DFT results

With PBEsol, we obtain for ScGaN₂ [P3m1] a Voigt–Reuss–Hill shear modulus of 58.24 GPa, an isotropic Young's modulus in the Voigt–Reuss–Hill (VRH) scheme of 155.5 GPa, a c11 of 259.2 GPa, a c12 of 121.1 GPa and a c13 of 119.4 GPa. Calculations on GaBP₂ [P3m1] with PET-MAD-S 1.6 (machine-learned potential) yield a Voigt–Reuss–Hill shear modulus of 80.88 GPa, an isotropic Young's modulus in the Voigt–Reuss–Hill (VRH) scheme of 195.5 GPa, a c11 of 212.7 GPa, a c12 of 56.08 GPa, a c13 of 43.24 GPa and a c33 of 305.4 GPa. Calculations on HfTi₂C₃ [P-3m1] with SevenNet-0 (machine-learned potential) yield a Voigt–Reuss–Hill shear modulus of 141.1 GPa, an isotropic Young's modulus in the Voigt–Reuss–Hill (VRH) scheme of 356.9 GPa, a c11 of 427.2 GPa, a c12 of 146.6 GPa, a c13 of 180.0 GPa and a c33 of 412.4 GPa. With PBEsol, we obtain for antifluorite magnesium germanide [Fm-3m] (at 3 GPa) a Voigt–Reuss–Hill shear modulus of 47.47 GPa, an isotropic Young's modulus in the Voigt–Reuss–Hill (VRH) scheme of 114.4 GPa, a c11 of 128.1 GPa, a c12 of 32.86 GPa, a c44 of 47.38 GPa and a Voigt-Reuss-Hill Poisson ratio ν_VRH of 0.205. Experiment gives Mg2Ge (Fm-3m) at ambient pressure a shear modulus of 46.8 GPa (Voigt average from measured stiffnesses), a C11 of 118 GPa (single crystal, 298 K, adiabatic), a C12 of 23 GPa and a C44 of 47 GPa (single crystal, 298 K, adiabatic). With PET-OMAD-S (machine-learned potential), we obtain for CaGe [Cmcm] a Voigt–Reuss–Hill shear modulus of 34.94 GPa, an isotropic Young's modulus in the Voigt–Reuss–Hill (VRH) scheme of 84.17 GPa, a Voigt-Reuss-Hill Poisson ratio ν_VRH of 0.205, an isotropic aggregate VP of 4.910 km/s, a S-wave velocity of the polycrystalline material of 2.992 km/s and a θD from the mean sound velocity of 341.2 K. Calculations on AgAl [P6₃/mmc] with EAM (force field) (remark: doubtful: it relaxed to a cell whose proportions differ from the given one's by over 8%) yield a Voigt–Reuss–Hill shear modulus of 30.43 GPa, an isotropic Young's modulus in the Voigt–Reuss–Hill (VRH) scheme of 83.30 GPa, a c11 of 167.3 GPa, a c12 of 94.82 GPa, a c13 of 70.08 GPa and a c33 of 154.1 GPa. Calculations on Zn₄Se₃O [P-43m] with PBEsol yield a Voigt–Reuss–Hill shear modulus of 28.97 GPa, an isotropic Young's modulus in the Voigt–Reuss–Hill (VRH) scheme of 77.28 GPa, a highest Γ-point phonon frequency of the simulation cell of 368.3 cm-1, an excess enthalpy over a mechanical mixture of F-43m ZnSe and F-43m ZnO of 108.7 meV/atom, a Voigt-Reuss-Hill Poisson ratio ν_VRH of 0.334 and an isotropic aggregate VP of 4.584 km/s. Calculations on CaAlSiH [P3m1] with PET-OMAD-S (machine-learned potential) yield a Voigt–Reuss–Hill shear modulus of 38.34 GPa, an isotropic Young's modulus in the Voigt–Reuss–Hill (VRH) scheme of 93.40 GPa, a c11 of 143.2 GPa, a c12 of 50.45 GPa, a c13 of 28.42 GPa and a c33 of 56.62 GPa. Calculations on 2H-silicon carbide (at 6 GPa) with PBEsol yield a Voigt–Reuss–Hill shear modulus of 188.6 GPa, an isotropic Young's modulus in the Voigt–Reuss–Hill (VRH) scheme of 450.6 GPa, a c11 of 534.8 GPa, a c12 of 132.7 GPa and a c13 of 74.46 GPa. Experimentally, SiC (alpha, P63mc) at ambient pressure has a shear modulus of 178 GPa (ceramic, 298 K, sintered, >98 wt% SiC, bulk density 3.14-3.18 g/cm3). Experimentally, SiC (phase not stated) at ambient pressure has a Young's modulus of 430 GPa. Calculations on NbSiC2 [P63mc] with PET-OMat-S (machine-learned potential) yield a Voigt–Reuss–Hill shear modulus of 77.70 GPa, an isotropic Young's modulus in the Voigt–Reuss–Hill (VRH) scheme of 204.3 GPa, a c11 of 327.0 GPa, a c12 of 128.5 GPa, a c13 of 83.71 GPa and a c33 of 409.8 GPa. Calculations on Ge5C3 [P-43m] with PET-OMAD-S (machine-learned potential) yield a Voigt–Reuss–Hill shear modulus of 87.67 GPa, an isotropic Young's modulus in the Voigt–Reuss–Hill (VRH) scheme of 215.4 GPa, a highest Γ-point phonon frequency of the simulation cell of 624.4 cm-1, an alloy formation energy referenced to the Fd-3m phases of germanium and carbon of 564.8 meV/atom, a Voigt-Reuss-Hill Poisson ratio ν_VRH of 0.228 and a Vickers hardness predicted by an empirical model of 13.24 GPa. With PBEsol, we obtain for BN [F-43m] (-0.5% biaxial strain in the (001) plane) a Voigt–Reuss–Hill shear modulus of 393.6 GPa, an isotropic Young's modulus in the Voigt–Reuss–Hill (VRH) scheme of 887.3 GPa, a strain energy per atom of 0.858 meV/atom, a mean biaxial stress (tension positive) of -4.534 GPa and a Voigt-Reuss-Hill Poisson ratio ν_VRH of 0.127. In the lab, unstrained BN (cubic, F-43m) shows a shear modulus of 405 GPa (polycrystal, 298 K, binderless sintered, grain size 2-12 um), a Young's modulus of 847 GPa and a Poisson's ratio of 0.15.